InGaZnO4 quenched into the amorphous state at 3 K ps⁻¹, Ga atom (bonded to 5 O; 2.48 Å from the defect) at interstitial H (charge +1; as a hydroxyl; nearest metals Ga at 2.5 Å, In at 2.7 Å, Ga at 2.9 Å, In at 3.1 Å and Zn at 3.1 Å) by HSE06 on r²SCAN geometries (remark: such values missed their lab check; a learned potential made the glass) -> quadrupole coupling C_Q of ⁷¹Ga 11.3 MHz